DFT results

[DFT-r2SCAN] triclinic MoGaAl (No. 1): mean Bader basin volume (Mo) = 20.2 Å³, mean Bader basin volume (Ga) = 16.2 Å³, mean Bader basin volume (Al) = 9.0 Å³
[DFT-r2SCAN] rhombohedral Mg2MnPd4Sb (No. 166): mean Bader basin volume (Mg) = 5.5 Å³, mean Bader basin volume (Mn) = 12.5 Å³, mean Bader basin volume (Pd) = 21.4 Å³, mean Bader basin volume (Sb) = 20.8 Å³
[DFT-r2SCAN] orthorhombic Zr2NiP (No. 38): mean Bader basin volume (Zr) = 14.9 Å³, mean Bader basin volume (Ni) = 16.9 Å³, mean Bader basin volume (P) = 20.0 Å³
[r2SCAN+rVV10] tetragonal Sr2Y2Bi2P (No. 139): mean Bader basin volume (Sr) = 23.8 Å³, mean Bader basin volume (Y) = 17.5 Å³, mean Bader basin volume (Bi) = 61.0 Å³, mean Bader basin volume (P) = 30.3 Å³
[DFT-r2SCAN] monoclinic Y3AgIn3 (No. 12): mean Bader basin volume (Y) = 18.7 Å³, mean Bader basin volume (Ag) = 26.7 Å³, mean Bader basin volume (In) = 34.0 Å³
[r2SCAN+rVV10] orthorhombic SrCaMgSbAs (No. 36): mean Bader basin volume (Sr) = 20.8 Å³, mean Bader basin volume (Ca) = 16.4 Å³, mean Bader basin volume (Mg) = 7.6 Å³, mean Bader basin volume (Sb) = 52.3 Å³, mean Bader basin volume (As) = 50.2 Å³
[DFT-r2SCAN] rhombohedral Ba6SnNb4O18 (No. 166): mean Bader basin volume (Ba) = 21.7 Å³, mean Bader basin volume (Sn) = 9.7 Å³, mean Bader basin volume (Nb) = 9.2 Å³, mean Bader basin volume (O) = 13.3 Å³
[DFT-r2SCAN] Ti2Pt9Ge (P4/mmm): mean Bader basin volume (Ti) = 8.7 Å³, mean Bader basin volume (Pt) = 16.8 Å³, mean Bader basin volume (Ge) = 12.5 Å³
[r2SCAN+rVV10] hexagonal SrCaAs2 (No. 189): mean Bader basin volume (Sr) = 20.4 Å³, mean Bader basin volume (Ca) = 15.2 Å³, mean Bader basin volume (As) = 38.8 Å³
[r2SCAN+rVV10] monoclinic Na2AgPaSe4 (No. 10): mean Bader basin volume (Na) = 9.4 Å³, mean Bader basin volume (Ag) = 19.6 Å³, mean Bader basin volume (Pa) = 20.0 Å³, mean Bader basin volume (Se) = 34.2 Å³
[DFT-r2SCAN] orthorhombic Ti3In2Ga (No. 65): mean Bader basin volume (Ti) = 13.3 Å³, mean Bader basin volume (In) = 23.4 Å³, mean Bader basin volume (Ga) = 20.7 Å³
[DFT-r2SCAN] triclinic Li5Ca9(BO3)7F2 (No. 1): mean Bader basin volume (Li) = 3.1 Å³, mean Bader basin volume (Ca) = 11.8 Å³, mean Bader basin volume (B) = 1.6 Å³, mean Bader basin volume (O) = 16.4 Å³, mean Bader basin volume (F) = 15.7 Å³
[DFT-r2SCAN] monoclinic Hf4Cu2Zn5 (No. 10): mean Bader basin volume (Hf) = 15.7 Å³, mean Bader basin volume (Cu) = 16.1 Å³, mean Bader basin volume (Zn) = 18.0 Å³
[DFT-r2SCAN] cubic HfCo4Ag (No. 216): mean Bader basin volume (Hf) = 13.1 Å³, mean Bader basin volume (Co) = 12.5 Å³, mean Bader basin volume (Ag) = 16.6 Å³
[DFT-r2SCAN] orthorhombic Ca7TiN6 (No. 72): mean Bader basin volume (Ca) = 13.7 Å³, mean Bader basin volume (Ti) = 8.7 Å³, mean Bader basin volume (N) = 20.8 Å³
[DFT-r2SCAN] tetragonal Mg2As (No. 139): mean Bader basin volume (Mg) = 6.6 Å³, mean Bader basin volume (As) = 40.6 Å³